{"formula": "the reaction Rh(cod)(Cp)* + O* → Rh(cod)* + cyclo[CH(O)CHCHCHCH]* on Rh(111) precovered with 7.6 O per nm²", "case": "1.57 nm² cell, cod: 1,5-cyclooctadiene", "xc": "harmonic transition-state theory on RPBE//rev-vdW-DF2", "remark": "the layer rearranges into a higher form than its reference, and a lower one may exist; the barrier may be too high, as the path starts above the reactants' lowest state; the search may have missed a lower arrangement of the layer; the barrier may be too low, as DFT didn't follow the whole path; the path may rise further; only an estimate, as no saddle converged; may be too fast, as any rise to the separated fragments isn't counted", "log10 of the forward reaction rate per site in s⁻¹ at unit coverages and 200 °C": -20.8, "log10 of the forward reaction rate per site in s⁻¹ at unit coverages and 300 °C": -15.2, "log10 of the forward reaction rate per site in s⁻¹ at unit coverages and 400 °C": -11.2}
{"formula": "gas-phase reaction YCp2(nPr) → YCp2 + nPr", "xc": "PBE0-D3(BJ)", "remark": "not checked against measurements", "bond dissociation energy at 298 K (as an enthalpy) [kJ mol⁻¹]": 271.4, "entropy of reaction at 298 K and 1 bar [J/(mol K)]": 200}
{"formula": "YIrSi3", "sg": "I4mm", "case": "after r2SCAN structural relaxation", "xc": "r2SCAN+SOC", "ρ₀λ product along a (constant mean free path approximation) [×10⁻¹⁶ Ω m²]": 22.1, "c-axis ρ₀λ figure of merit in the constant-mean-free-path approximation [×10⁻¹⁶ Ω m²]": 18.7, "resistivity times electron mean free path (same λ for all states, from the directional mean of the conductivity) [×10⁻¹⁶ Ω m²]": 20.9}
{"formula": "one Bi adatom on free-standing monolayer 1H-MoS2 with a 21.8° pentagon-heptagon tilt boundary containing Mo-Mo bonds", "xc": "rev-vdW-DF2 on r2SCAN+rVV10 geometries", "remark": "the same calculation in r2SCAN+rVV10 missed its lab check", "E_bind at the most favourable binding site, free-atom reference, positive when bound [eV]": 2.08, "energy at the top of the pass-through barrier, relative to the atom far from the sheet [eV]": 1.65, "energy at the global minimum site vs. adatom on the pristine sheet [eV]": -1.68, "transition-state energy for passing through the sheet, relative to an adatom on the pristine sheet [eV]": 2.05}
{"formula": "Te-substituted anatase TiO2 (1 Te on Ti sites per 8 formula units)", "case": "stress-free, space group Cm", "xc": "r2SCAN+rVV10", "remark": "not checked against measurements", "smallest unit cell dimension [angstrom]": 3.813, "length of the intermediate cell axis [angstrom]": 3.834, "lattice constant along the longest crystallographic axis [angstrom]": 9.768, "cell volume divided by the number of formula units [Å3]": 35.67, "greatest distance of any atom from its ideal site [angstrom]": 0.33}
{"formula": "the gas-phase dissociative electron attachment e⁻ + Ta(O)H2 → TaH2⁻ + O", "xc": "PBE0-D3(BJ)//ωB97X-D3(BJ)", "remark": "not checked against measurements; a ground state's spin is unsure", "E_th (thermochemical, 0 K) [eV]": 7.50}
{"formula": "HfN", "sg": "Fm-3m", "case": "slip by 1/2[1-10] on the (111) plane", "xc": "r2SCAN", "remark": "not checked against measurements", "γ_usf with in-plane atomic positions held fixed and relaxation along the plane normal [mJ/m²]": 1931, "fraction of the full slip at which the generalized stacking fault energy peaks, relaxed only along the normal": 0.47, "ideal shear strength (atoms relaxed only normal to the slip plane) [GPa]": 29.96}
{"formula": "a-InGaZnO (In:Ga:Zn = 4:2:3)", "case": "O atom (bonded to 1 In, 2 Ga and 1 Zn at 1.89 to 2.37 Å), sample 6, generated by quenching, no defect introduced", "xc": "r2SCAN with semicore states", "remark": "such values missed their lab check; a learned potential made the glass", "¹⁷O quadrupolar coupling constant C_Q [MHz]": -3.35}
{"formula": "Al substituting for Sc at the coincidence interface of Al3Sc(111) with O-terminated α-quartz SiO2(0001)", "case": "one antisite atom per 0.87 nm², matched at 3:4 surface cells, rotated by 30°, SiO2 strained by 1.7% and 1.7%", "xc": "RPBE", "remark": "the same calculation in r2SCAN missed its lab check; an idealized interface, with no sites tried inside the SiO2; the partner has distorted; a lower structure may exist; the conductor would break within itself first; the fracture surfaces are metastable; the bare oxygen-rich face may have a lower form", "Rice–Wang ΔW_sep per antisite atom, antisite on the Al3Sc fracture surface (negative = embrittling) [eV]": -0.42}
{"formula": "3-atom Rh cluster on clean beta-phase Si3N4(0001)", "case": "best structure from the search, no reaction with the substrate", "xc": "r2SCAN+rVV10", "remark": "this method missed its lab check; the surface is metastable, as it has a lower form", "average adatom–adatom binding energy per atom of the cluster, isolated-adatom reference (positive = attractive) [eV]": 0.26, "E_detach (one atom to an isolated adatom) [eV]": 0.53, "energy per atom relative to the bulk metal [eV]": 0.48, "cohesive energy per atom of the adsorbed cluster, including its bonding to the surface, vs. free atoms (positive = bound) [eV]": 5.31}
{"formula": "aqueous conversion of [CuF(OH)(H2O)3] (square pyramidal, doublet) to [CuF(OH)(H2O)4] (octahedral, doublet)", "case": "any H2O consumed or released counted as liquid water", "xc": "ωB97M-V/SMD//B3LYP-D4 with no outer waters", "remark": "not checked against measurements", "standard Gibbs free energy change at 25 °C [kJ mol⁻¹]": 6.0}
{"formula": "additional lanthanum atom in the amorphous InGaZnO4 matrix", "case": "E_F = E_g/2 above the VBM", "xc": "r2SCAN", "remark": "not checked against measurements; a learned potential made the glass", "equilibrium charge state [e]": 3}
{"formula": "reaction in water of the OH⁻ anion with the silicon nitride model compound Si(NHSiH3)2(NH2)-NHSiH3 to break the Si–N bond", "case": "associative attack at 1 molar etchant, with 3 more water molecules included explicitly", "xc": "B3LYP-D4/C-PCM", "remark": "this method missed its lab check; ωB97M-V's Si-N barriers are far below those from measured etch rates", "free energy difference at 25 °C between the two points that fix the ωB97M-V barrier (upper minus lower) [kJ mol⁻¹]": 74.2}
{"formula": "an isolated pair of neutral O and Bi atoms", "case": "lowest electronic state found, positive if the Bi end is positive", "xc": "scalar-relativistic r2SCAN", "dipole moment at a separation of 0.2 Å [D]": 0.86, "dipole moment at a separation of 0.25 Å [D]": 0.62, "dipole moment at a separation of 0.3 Å [D]": 0.60, "dipole moment at a separation of 0.35 Å [D]": 0.64, "dipole moment at a separation of 0.4 Å [D]": 0.39, "dipole moment at a separation of 0.45 Å [D]": 1.00}
{"formula": "bare Ru(0001) versus methylated amorphous SiO2 (SiOCH model) with 2.8 Si-CH3 per nm² and 1.4 OH per nm²", "case": "initial uptake of (2,4-dimethylpentadienyl)(ethylcyclopentadienyl)ruthenium after the inhibitor butylphosphonic acid (100 Pa; a full layer wherever it stays), precursor partial pressure 10 Pa", "xc": "transition-state theory on rev-vdW-DF2//r2SCAN+rVV10 (no better than guessing on published processes)", "remark": "this method missed its lab check on sticking probabilities; first steps on ideal surfaces, not a film's selectivity; one patch of a glass that a learned potential made; the slab may have a lower form; this approach missed its lab check on selectivity; uptake on Ru(0001) may be too low; uptake on SiOCH is rough", "log10 of the uptake rate ratio of Ru(0001) to SiOCH at 150 °C": -67.7, "log10 of the uptake rate ratio of Ru(0001) to SiOCH at 250 °C": -54.7}
{"formula": "zinc-blende AlAs", "case": "interstitial hydrogen atom (H_i), charge state -1", "xc": "PBEsol (partly with r2SCAN force constants) + T-matrix", "remark": "not checked against measurements; the defect's scattering is probably a little low; a weak resonance can come from the cell's size", "ν_res for phonon scattering [THz]": 1.7}